Computed values

The (11-20) surface of HfMoN2 [P-6m2] (film 8.9 angstroms in thickness) was studied in PBEsol, where its surface energy equals 1.66 J m-2. The (010) surface of SnGe2C3 [Imm2] (H-terminated 15.0 Å slab) was studied in PBEsol, where its film thickness t between the outermost non-hydrogen atom centers equals 13.46 angstrom and its shortest distance between non-H atoms equals 1.957 angstrom. Within PBE, the (11-20) surface of PbCdTe2 [R-3m] (film 6.7 angstroms in thickness) is found to have an E_vac − E_VBM of 4.63 eV. SnGe [F-43m] was studied in r2SCAN, where its a equals 6.127 angstrom, its density equals 5.526 g/cm³, its average nearest-neighbour interatomic distance equals 2.653 angstrom and its mean bond length at the Sn site for 4-fold coordination equals 2.653 angstrom. Within HSE06, the (11-20) surface of In3As2Sb [P3m1] (film 8.8 angstroms in thickness) is found to have a calculated energy gap of 1.40 eV. Within PBEsol, the (10-10) surface of palladium ditelluride [P-3m1] (film 7.1 angstroms in thickness) is found to have an average DOS within approximately ±0.2 eV of the Fermi level of 0.266 states/eV per atom. Within revPBE, a substitutional gallium impurity at the zinc site in Cd2ZnTe3 [P3m1] (substitution level 1/4) (remark: doubtful: the moment doesn't fit the electron count, so bands are partly filled on this k-mesh) is found to have a total spin moment ms of the cell of 0.639 μB and a largest single-site spin moment (m_max) of 0.115 μB. A sheet of Hf2ZrS6 was studied in r2SCAN, where its calculated energy gap equals 1.47 eV. GaAl2PAs2 [Imm2] was studied in HSE06@PBE, where its calculated energy gap equals 2.16 eV. La2Y2N3F3 [Pm] was studied in PBE, where its mean bond length at the La site for 7-fold coordination equals 2.526 angstrom. Within vdW-DF-C09, the neutral oxygen vacancy (site 1 of 4) in HfNbTi2O8 [Cmm2] (24-atom simulation cell, with respect to the elemental phases) (remark: doubtful: it includes the strain energy of another functional's geometry) is found to have a ΔEf of 6.89 eV. The (010) surface of CdZn2SSe2 [Cm] (film 4.1 angstroms in thickness) was studied in HSE06+D3(BJ), where its calculated minimum vertical band gap equals 3.293 eV.